Calculated properties

* La₄Ge₃ [I4̄3d]: DFT (r2SCAN) (remark: doubtful) density of states within about 0.4 eV of the Fermi level 0.395 states/eV per atom